DFT results

ωB97M-V/C-PCM//B3LYP-D4 run on the aqueous reaction SiF3(PH2) + H2O → SiF3(OH) + PH3, undissociated molecules at 1 mol/L in pure water, no explicit solvent (remark: checked against only a few measurements) finished: change in Gibbs energy on reaction at 25 °C = -97.1 kJ mol⁻¹